Simulation summary

atomic F adsorbed on Rh(111) precovered with 11.9 Zn per nm², 1.01 nm² cell; rev-vdW-DF2 (remark: the surface itself rearranges; the layer rearranges into a higher form than its reference, and a lower one may exist); minimum adsorbate–surface F–Zn distance: 1.98 angstrom